First-principles data

DD-r2SCANH gives orthorhombic Al4As2InP3 (Imm2) ((001) in-plane biaxial strain of -3.6%) a theoretical VBM–CBM gap of 2.1 eV.
mTASK gives triclinic ordered GaSe0.75S1.25 (P1) ((001)-plane biaxial strain: +2.4%, cell clamped out of plane) a theoretical VBM–CBM gap of 2.1 eV.
GLLB-SC predicts that rhombohedral PbSe2Sr (R-3m) has a theoretical VBM–CBM gap of 2.8 eV.
AM05 predicts that orthorhombic C2HfN2Zr3 (Cmmm) has a theoretical VBM–CBM gap of 0.0 eV.
DFT-HSE06 gives cinnabar-type CdTe (P3121) a theoretical VBM–CBM gap of 0.9 eV. As measured, CdTe (zincblende, F-43m) has a band gap of 1.56 eV (300 K).
OFR2 gives SnGeO2 (P4/nmm) (+1% uniaxial strain along [100]) a theoretical VBM–CBM gap of 0.7 eV.
DFT-HSE06 gives orthorhombic CdCuSb2 (Amm2) a theoretical VBM–CBM gap of 0.0 eV.
SCAN+rVV10 predicts that rhombohedral In2LuN4Sc (R-3m) has a theoretical VBM–CBM gap of 2.2 eV.
DFT-HSE06 gives Sr2N2Cl (C2/c) (on the lattice of Ba2N2Cl) (remark: doubtful: a missing or small moment may come from starting with too little spin, or none) a theoretical VBM–CBM gap of 0.0 eV.
HSE06+D3(BJ) gives triclinic Br2Cl6I3Sb (P-1) (at 4.5 GPa) a theoretical VBM–CBM gap of 2.0 eV.
HSE12s predicts that tetragonal AuCaSnZn2 (I4mm) has a theoretical VBM–CBM gap of 0.0 eV.
DFT-PBEsol predicts that tetragonal BeCd4Te5 (I-4) has a theoretical VBM–CBM gap of 1.1 eV.